Calculated properties

compound	symmetry	functional	remark	electron effective mass m* [m0]
K2CdSnS4	I-4	GGA-PBEsol	-	0.33
Ra3SrO4	#65	mBJ	-	0.59
MgCdHgTe3	#115	TASK	-	0.15
Cs2KRbAu4Se4	#44	r²SCAN	-	0.42
CdZrN2	#166	GGA-PBEsol	-	0.84
K3InBr4	I4/mmm	r²SCAN	-	0.42
HfCrSi2C4	#156	r2SCAN+rVV10	doubtful: the gap is so narrow that the bands may be inverted	0.16
LaBN2	#166	r²SCAN	-	0.49
Ba3BeN2O	#123	r²SCAN	-	0.53
Sn2STeSe2	#8	HSE06+D3(BJ)	-	0.41
MgPb2S2Se	#139	LDA	-	0.24
NaGeO6I	P312	WC	-	0.54
Cd2MnS3	P63mc	GGA-PBEsol	not the ground state	0.09
Ba4SbTe2Br	#139	r2SCAN+D3(BJ)	doubtful	0.38
LiTlCl2	#63	HSE	-	0.57
K4Pt2Se3S	#5	r2SCAN+SOC	-	0.60